Computed values

Task: estimate the r2SCAN with HSE06 band edges result for Ru on Hf's site in HfO2 (Pca21) (in the growth that favours it most, with chemical potentials relative to the elements of 0 eV for Ru and -7.76 eV for Hf) (remark: not checked against measurements).
Answer: formation energy E_f of the defect with charge -3 for a Fermi level at the top of the valence band 13.09 eV, formation energy E_f of the defect with charge -4 for a Fermi level at the top of the valence band 17.58 eV and ΔHf (EF = E_VBM + Eg/2) 1.35 eV

Task: estimate the rev-vdW-DF2 result for an interstitial chlorine impurity just beneath the (111) face of platinum (2.1 Cl atoms/nm², most stable site 2.15 to 4.3 Å deep) (remark: a host atom moved far off its site).
Answer: greatest distance moved by a host atom 1.42 Å and host deformation energy 5.22 eV

Q: What does r2SCAN meta-GGA give for a Ga atom (bonded to 5 O; 3.27 Å from the defect) at an O vacancy holding two H (charge 0; as two H on metals; the missing O was bonded to 3 In and 1 Zn; nearest metals In at 2.1 Å, In at 2.3 Å, Zn at 2.3 Å, In at 2.4 Å and Zn at 2.9 Å) in non-crystalline InGaZnO4 (remark: not checked against measurements; a learned potential made the glass; includes a lasting rearrangement of the glass; with the core hole its sign may differ)?
A: The initial-state contribution to the Ga 1s binding energy shift from the average over Ga atoms in the defect-free film is 0.44 eV and the defect-induced initial-state shift in the Ga 1s binding energy of the same atom is 0.15 eV.

Q: What does ωB97M(2)//PBE0-D3(BJ) give for the gas-phase reaction Cu(C5Me5)2 → Cu(C5Me5) + C5Me5 (remark: not checked against measurements; the functionals disagree widely)?
A: The BDE at 298 K is 237.6 kJ/mol.

Q: What does ωB97M-V//ωB97X-D3(BJ) give for the gas-phase dissociation AlH2(OEt)⁺ → AlH(OEt)⁺ + H (remark: not checked against measurements)?
A: The energy of dissociation at 0 K is 0.70 eV.

Task: estimate the B3LYP-D4/C-PCM result for Hf–O bond cleavage in Hf(OH)3-OHf(OH)3 (a cluster model of HfO2) by HF2⁻ in aqueous solution (2 further explicit waters, etchant at 1 mol/L, a path on which the metal first binds the new group) (remark: this method missed its lab check; the metal has fewer neighbors than in many solids, so may react far more easily than its film; the metal may hold too few waters; ωB97M-V's barriers on metals are below measured ones; forms with a further bridge, which can be much lower, were left out).
Answer: ΔG(lower → upper point) at T = 25 °C using the barrier-determining pair from ωB97M-V 55.1 kJ/mol

Q: What does r2SCAN-D4//ωB97X-D3(BJ) give for gaseous SiF2(NEt2) (name: (diethylamido)difluorosilicon) (remark: not checked against measurements)?
A: The vertical ionization potential is 7.90 eV, the first adiabatic ionization energy is 7.03 eV, the vertical EA is 0.66 eV, the adiabatic electron affinity is 1.57 eV and the vertical electron detachment energy of the anion is 2.43 eV.

Task: estimate the r2SCAN meta-GGA result for a defect pair of a carbon substitutional on phosphorus and an interstitial hydrogen atom in cubic InP (F-43m) (charge 0, C3v symmetry, local vibrational mode: the 4th highest of 4).
Answer: H→D isotope shift of the defect's harmonic vibrational frequency -12.0 1/cm, harmonic H/D frequency ratio with the defect's H replaced by D 1.030 and Δω_harm (¹²C→¹³C at defect C) -12.9 1/cm